First-principles data

An O atom (of a hydroxyl; neighbours Zn at 1.97 Å (which has 4 O), Zn at 1.99 Å (5 O); H at 0.972 Å; 0.97 Å from the defect) at interstitial H (charge +1; as a hydroxyl; nearest metals Zn at 2.4 Å, Zn at 2.5 Å, In at 2.7 Å, Ga at 2.7 Å and Zn at 2.8 Å) in amorphous InGaZnO4 quenched at 3 K/ps (1 eV smearing, energy calibration from the experimental ZnO peak position) was studied in r2SCAN with a full core hole (remark: such values missed their lab check; a learned potential made the glass; includes a lasting rearrangement of the glass), where its onset of the O K-edge absorption (where the cross-section reaches 0.25 Mb) equals 533.23 eV, its centroid of the O K-edge absorption (over 528 to 548 eV) equals 539.41 eV, its peak energy of the O K-edge absorption (1st of 3 peaks) equals 536.7 eV, its peak energy of the O K-edge absorption (2nd of 3 peaks) equals 541.4 eV and its peak energy of the O K-edge absorption (3rd of 3 peaks) equals 544.9 eV.